Simulation summary

optB88-vdW gives Sn6Ge2Te3Se5 (I4/mmm, no. 139) (remark: doubtful: it includes the strain energy of another functional's geometry) an energy of mixing from Sn3GeTe4 and Sn3GeSe4 in the P4/mmm structure of 12.49 meV/atom.

r2SCAN predicts that Sn6Ge2TeSe7 (I4/mmm) (remark: doubtful: the cell and its end members may not have kept one structure) has an energy of mixing from Sn3GeTe4 and Sn3GeSe4 in the P4/mmm structure of -0.887 meV/atom.